{"formula": "MgNi₄O₈", "sg": "R3̄m", "case": "gap: HSE06, wavelength: 496, thickness: 200", "xc": "r²SCAN+U with independent particles and HSE06's gap", "linear absorption coefficient at a wavelength of 496 nm [per μm]": 0.93, "photovoltaic efficiency limit for an absorber thickness of 200 nm [%]": 7.3, "IPA optical dielectric constant": 6.59}